DFT results

At the r2SCAN+rVV10 and r2SCAN level, InGeSe (space group R-3m) shows a m_pol (holes) of 0.17 m_e.

According to DFT (r2SCAN), coesite (silica) has a m_pol (holes) of 16 m_e.